{"compound": "In₃BP₄", "space_group": "P4̄m2", "method": "PBEsol", "calculated smallest direct gap [eV]": 0.202}
{"compound": "Sr₂Ga₂O₅", "space_group": "C2/m", "system": "at the lattice parameters of Sr₂In₂O₅", "method": "r²SCAN+D3(BJ)-ATM", "calculated smallest direct gap [eV]": 1.873}
{"compound": "TaRh", "space_group": "P4/nmm", "method": "PBEsol", "formation energy from the elements [eV atom⁻¹]": -0.40}
{"compound": "Heusler MnCo₂Si", "space_group": "Fm3̄m", "system": "(110) biaxial strain, ε = +4.5%", "method": "r2SCAN", "lowest Γ-point phonon frequency excluding acoustic modes (imaginary reported as negative) [cm⁻¹]": 227.2}
{"compound": "BaLaS₂F", "space_group": "P4/nmm", "method": "revPBE0", "calculated smallest direct gap [eV]": 2.187}
{"compound": "Li₃Nb₃Fe₂OsSn₃", "space_group": "Imm2", "method": "LAK", "cell volume per atom [Å^3/atom]": 15.4}
{"compound": "AgMg₂BO₄", "space_group": "I4̄2m", "method": "HSE06", "calculated band-gap energy [eV]": 2.84}
{"compound": "YAlO₃ (yttrium orthoaluminate)", "space_group": "R32", "method": "DD-PBE0", "calculated band-gap energy [eV]": 6.84}